DFT results

At the DFT-r2SCAN level, Ni2PtP6 (P21/c) shows an atomic volume of 14.3 Å³/atom.

According to r2SCAN+D4, P2Cl4 (P-1) has an atomic volume of 27.9 Å³/atom.

At the DFT-r2SCAN level, AlScSe3 (R3c) shows an atomic volume of 22.5 Å³/atom.

According to HSEsol, RbBiHf2O6 (Amm2) has an atomic volume of 14.0 Å³/atom.